crystal & symmetry & case & functional & result & lab value \\
\hline
Cs2TlNiF6 & Fm-3m & - & DFT (LDA) & cell length a 8.707 angstrom; ρ_calc 6.470 g cm⁻³; mean NN distance 2.187 angstrom; d_min(Ni–first shell) 1.889 angstrom; maximum distance from Ni to its first-shell neighbors 1.889 angstrom & - \\
trigonal Co5Cu & No. 164 & - & DFT (PBE) & cell length a 2.493 angstrom; lattice parameter c 12.32 angstrom; ρ_calc 8.966 g cm⁻³; mean NN distance 2.468 angstrom; d_min(Cu–first shell) 2.493 angstrom; maximum distance from Cu to its first-shell neighbors 2.575 angstrom & - \\
monoclinic InSe & - & - & PBE+D3(BJ) & cell length a 11.89 angstrom; lattice constant b 4.140 angstrom; lattice parameter c 4.504 angstrom; ρ_calc 6.210 g cm⁻³; mean NN distance 2.689 angstrom; angle β between the conventional lattice vectors a and c 110.8 degrees & InSe (phase not stated): density = 5.55 g/cm³ \\
cubic NdNi3C & No. 221 & at 6 GPa & DFT (PBEsol) & cell length a 3.922 angstrom; ρ_calc 9.149 g cm⁻³; mean NN distance 2.123 angstrom; d_min(Nd–first shell) 2.773 angstrom; maximum distance from Nd to its first-shell neighbors 2.773 angstrom; relative volume change -3.234 % & - \\
rhombohedral In4SiGe3O14 & No. 166 & -1% uniaxial strain along [1-100] & DFT (PBE) & cell length a 6.910 angstrom; lattice parameter c 16.85 angstrom; ρ_calc 6.597 g cm⁻³; mean NN distance 1.934 angstrom; d_min(Ge–first shell) 1.899 angstrom; maximum distance from Ge to its first-shell neighbors 1.929 angstrom & - \\
trigonal CaAgGaSb2 & No. 156 & - & DFT (PBEsol) & cell length a 4.520 angstrom; lattice parameter c 7.363 angstrom; ρ_calc 5.878 g cm⁻³; mean NN distance 2.796 angstrom; d_min(Ca–first shell) 3.097 angstrom; maximum distance from Ca to its first-shell neighbors 3.989 angstrom & - \\
monoclinic MgCd2ZnTe4 & No. 6 & at 4.5 GPa & DFT (r2SCAN) & cell length a 7.636 angstrom; lattice constant b 4.401 angstrom; lattice parameter c 7.659 angstrom; ρ_calc 5.647 g cm⁻³; mean NN distance 2.658 angstrom; d_min(Zn–first shell) 2.592 angstrom & - \\
tetragonal TaAg2 & No. 139 & at 9 GPa & DFT (PBEsol) & cell length a 2.773 angstrom; lattice parameter c 12.43 angstrom; ρ_calc 13.79 g cm⁻³; mean NN distance 2.773 angstrom & - \\
rhombohedral LuGa2AlS6 & No. 146 & - & DFT (PBEsol) & cell length a 6.256 angstrom; lattice parameter c 16.94 angstrom; ρ_calc 4.631 g cm⁻³; mean NN distance 2.390 angstrom; d_min(Lu–first shell) 2.601 angstrom; maximum distance from Lu to its first-shell neighbors 2.663 angstrom & - \\
rhombohedral Li4SbNi3O8 & No. 166 & - & PBE+U & cell length a 5.981 angstrom; lattice parameter c 14.61 angstrom & - \\
cubic VFe2Al & No. 225 & - & DFT (PBE) & cell length a 5.719 angstrom; ρ_calc 6.734 g cm⁻³; mean NN distance 2.476 angstrom; d_min(Fe–first shell) 2.476 angstrom; maximum distance from Fe to its first-shell neighbors 2.476 angstrom & a = 5.761 Å (L2_1) \\
tetragonal Fe6CoPt & No. 123 & - & DFT (PBEsol) & cell length a 4.045 angstrom; lattice parameter c 5.758 angstrom; ρ_calc 10.38 g cm⁻³; mean NN distance 2.461 angstrom; d_min(Pt–first shell) 2.528 angstrom; maximum distance from Pt to its first-shell neighbors 2.528 angstrom & - \\
monoclinic MgSe2O5 & No. 15 & - & DFT (PBEsol) & cell length a 7.933 angstrom; lattice constant b 10.66 angstrom; lattice parameter c 5.574 angstrom; ρ_calc 4.114 g cm⁻³; mean NN distance 1.757 angstrom; angle β between the conventional lattice vectors a and c 116.0 degrees & - \\
orthorhombic Nb4CP3 & No. 47 & at 20 GPa & DFT (PBEsol) & cell length a 3.303 angstrom; lattice constant b 4.767 angstrom; lattice parameter c 6.876 angstrom; ρ_calc 7.310 g cm⁻³; mean NN distance 2.305 angstrom; d_min(C–first shell) 2.183 angstrom & - \\
rhombohedral Li4Au2GaPb & No. 160 & -3% biaxial strain in the (10-10) plane & DFT (PBE) & cell length a 4.637 angstrom; lattice parameter c 22.17 angstrom; ρ_calc 8.742 g cm⁻³; mean NN distance 2.649 angstrom; d_min(Ga–first shell) 2.593 angstrom; maximum distance from Ga to its first-shell neighbors 2.802 angstrom & - \\
tetragonal In2AlSb3 & No. 119 & +1% biaxial strain in the (001) plane & DFT (r2SCAN) & cell length a 4.592 angstrom; lattice parameter c 19.07 angstrom; ρ_calc 5.134 g cm⁻³; mean NN distance 2.772 angstrom; d_min(Al–first shell) 2.717 angstrom; maximum distance from Al to its first-shell neighbors 2.717 angstrom & - \\